Task: estimate the DFT-PBEsol result for Sr2TiFeO6 (space group Fm-3m) (on the lattice of Sr2HfFeO6).
Answer: magnetic moment 0.20 μB/atom

Task: estimate the DFT-PBEsol result for TaV2MoO6 (space group R3) (+0.5% uniaxial strain along [0001]).
Answer: magnetic moment 0.31 μB/atom

Task: estimate the AM05 result for titanium disilicide (space group #225).
Answer: magnetic moment 0.00 μB/atom

Q: What does DFT-PBEsol give for Ru₃Co₆Cu₅ (space group #156) (+1% uniaxial strain along [0001], other dimensions held)?
A: The magnetic moment is 0.55 μB/atom.

Task: estimate the revPBE result for CrWN2 (space group P-6m2) (-1.5% biaxial strain in the (0001) plane).
Answer: magnetic moment 0.21 μB/atom

Task: estimate the PBE+U+D3 result for Cu₂SnGeO₆ (space group #146).
Answer: magnetic moment 0.20 μB/atom

Task: estimate the DFT-PBE result for VNbSe₄ (space group #51).
Answer: magnetic moment 0.32 μB/atom

Task: estimate the DFT (LDA) result for Fe₂CoNi (space group #123) (+0.5% biaxial strain in the (001) plane).
Answer: magnetic moment 1.17 μB/atom

Q: What does rVV10 give for GeCr₂SiSe₆ (space group #146)?
A: The magnetic moment is 0.60 μB/atom.

Q: What does rev-vdW-DF2 give for MoCo₂ (space group #227) (+1.2% biaxial strain in the (001) plane)?
A: The magnetic moment is 0.40 μB/atom.

Q: What does AM05 give for CuMnO₂ (space group #2) (at 4.5 GPa)?
A: The magnetic moment is 0.00 μB/atom.

In experiments on Fe0.5Ni0.5 (alloy, Fm-3m), the saturation moment per atom is 1.56 μB (single crystal, 300 K, disordered, volume magnetization).
Task: estimate the DFT-PBEsol result for NiFe (space group #15).
Answer: magnetic moment 1.58 μB/atom